First-principles data

formula & symmetry & case & theory & remark & formation energy [eV] \\
\hline
MgNb2Ir3 & P4/mmm & neutral Ir-on-Mg antisite, 24-atom cell, from the pure elements & r2SCAN+SOC & - & 2.06 \\
Y2Sc4InN7 & Imm2 & neutral Sc vacancy (site 2 of 4), 28-atom cell, from the pure elements & LDA & doubtful: it includes the strain energy of another functional's geometry & 9.92 \\
cesium copper antimonide (Cs$_5$CuSb$_2$) & R$\bar{3}$m & neutral antimony vacancy (V$_{Sb}$), 32-atom supercell, referenced to the pure elements & HSE & doubtful & 3.65 \\
Nb-Pt-Sn compound NbPt$_6$Sn & P4/mmm & neutral tin vacancy (V$_{Sn}$), 32-atom supercell, referenced to the pure elements & r²SCAN & - & 0.60 \\
MnTe$_2$ (manganese ditelluride) & Cmcm & neutral manganese on the tellurium site (Mn$_{Te}$), supercell of 24 atoms, under tellurium-rich conditions & PET-OMat-S (machine-learned potential) & doubtful: it includes the strain energy of another functional's geometry & 1.33 \\
BaCaBiBr & R-3m & neutral Ca-on-Bi antisite, 32-atom cell, from the pure elements & WC & doubtful: it includes the strain energy of another functional's geometry & 5.73 \\
BaMgPdZn & R3m & neutral Pd interstitial, 32-atom cell, from the pure elements & MACE-MPA-0 (machine-learned potential) & - & -0.30 \\
Fe-Sn compound Fe$_5$Sn & P$\bar{3}$m1 & neutral tin on the iron site (Sn$_{Fe}$) (next to 8 Fe and 3 Sn), supercell of 36 atoms, under tin-rich conditions & GAM & doubtful: it includes the strain energy of another functional's geometry & 2.17 \\